Simulation summary

When AuY3O in Cmcm, orthorhombic is calculated with r2SCAN meta-GGA, the ρ is 7.50 g/cm³, the energy above the convex hull of competing phases is 58 meV per atom, the cohesive energy (E_coh) is 5.38 eV atom⁻¹ and the electronic density of states at the Fermi level N(EF) is 0.79 per eV per atom.
We ran r2SCAN meta-GGA on ordered CuBSe1.5S0.5(210) surface in Pmn2_1, orthorhombic and found that its specific surface energy is 0.22 J m⁻².
When Sn2MgCaO6 in R3, rhombohedral (temperature: 300) is calculated with r2SCAN meta-GGA, the lattice thermal conductivity along the c axis at 300 K (BTE, r2SCAN) is 7.40 W m-1 K-1.
We ran r2SCAN meta-GGA on TaHf2 in P-3m1, trigonal and found that its E_f is 0.18 eV atom⁻¹.
When BiMnLaO in P4/nmm, tetragonal (temperature: 300) is calculated with r2SCAN meta-GGA, the fractional four-phonon contribution to the inverse lifetime of heat-carrying phonons at 300 K from Boltzmann transport theory at the r2SCAN level is 7.0 % and the phonon MFP at 50% of cumulative κL at 300 K from the Boltzmann transport equation with r2SCAN is 30.5 nm.
We ran r2SCAN+rVV10 on ZnB2Se4(102) surface in I-42m, tetragonal and found that its specific surface energy is 0.37 J m⁻².
When Ag2BeSiO4 in P1 is calculated with r2SCAN meta-GGA, the E_f is -1.93 eV atom⁻¹.
When ordered Mg0.75Hg0.25(221) surface in Pm-3m, cubic is calculated with r2SCAN meta-GGA, the specific surface energy is 0.72 J m⁻².
We ran Meep, on r2SCAN on MnNi4Al3 in Im-3m and found that its contrast for dense lines and spaces on the mask is 95.4 % and its mask-induced best-focus difference between two pitches is 6.2 nm.
When half-Heusler RuZrTe (temperature: 300) is calculated with derived from AMSET without the carriers' screening of phonons (r2SCAN's bands fitted to HSE06's, with spin-orbit coupling), and from the phonons' Boltzmann equation (r2SCAN), the peak p-type ZT at 900 K with the lattice thermal conductivity scaled from 300 K is 0.92.
When Ge3SiO8 in Cmmm is calculated with HSE06 hybrid DFT, the computed band gap is 4.52 eV.
When TaHfSrTlO6 in P4/nmm, tetragonal is calculated with r2SCAN meta-GGA, the elastic shear modulus is 103 GPa and the modulus of elasticity is 260 GPa.
When Ge3Te4 in R-3m, rhombohedral is calculated with r2SCAN meta-GGA, the phonon-limited resistivity at 300 K along the most conductive direction (r2SCAN) is 53.33 μΩ·cm, the r2SCAN electrical resistivity anisotropy ratio (max/min) is 2.96, the phonon-limited resistivity at 77 K from the Ziman formula (r2SCAN) is 14.97 μΩ·cm, the temperature coefficient of the phonon-limited resistivity at 300 K in r2SCAN is 0.342 % per K, the r2SCAN Drude scattering time τ at 300 K is 4.4 fs and the ħω_p (r²SCAN) is 4.02 eV.
When ZnIn3SnN5 in P21 is calculated with HSE06 hybrid DFT, the computed Eg (direct) is 0.95 eV.
We ran Boltzmann equation in PET-MAD, on a structure that the potential relaxed and DFT didn't on ZnTeO4 in Cmmm (temperature: 300) and found that its κC/(κP + κC) at 300 K (phonon BTE, ML potential) is 1.77 %, its Γ_4ph/Γ_total of heat-carrying modes (300 K, BTE, ML potential) is 14.1 %, its MFP below which phonons contribute 50% of κ_lat at 300 K (ML potential, BTE) is 53.6 nm, its lattice thermal conductivity along the a axis at 300 K from the Boltzmann transport equation with a machine learning interatomic potential is 5.27 W m-1 K-1, its bb component of the lattice thermal conductivity tensor at 300 K (BTE with MLIP force constants) is 15.55 W m-1 K-1 and its lattice thermal conductivity along the c axis at 300 K (BTE, MLIP) is 26.09 W m-1 K-1.
When Sn3ZrO8 in P2, monoclinic is calculated with r2SCAN meta-GGA, the E_f is -2.30 eV atom⁻¹.